A Ga atom (with a share of the trapped electrons; neighbours O at 1.87, 1.87 and 1.88 Å; nearest metal Ga at 2.44 Å; 1.56 Å from the defect) at an O vacancy (charge 0; the missing O was bonded to 2 Ga and 1 Zn; nearest metals Ga at 1.6 Å, Ga at 1.7 Å, Zn at 2.7 Å, Ga at 3.4 Å and Zn at 3.5 Å) in amorphous In-Ga-Zn oxide (In:Ga:Zn = 2:3:1) was studied in HSE06 on r2SCAN geometries (remark: such values missed their lab check; a learned potential made the glass), where its ⁷¹Ga NMR quadrupolar coupling parameter C_Q equals -20.1 MHz and its electric-field-gradient (EFG) asymmetry η equals 0.56.